First-principles data

Q: What does r2SCAN meta-GGA give for Ba₄BiOSb (space group I4mm)?
A: The direction-averaged hole mass mh (harmonic mean) is 0.281 m_0.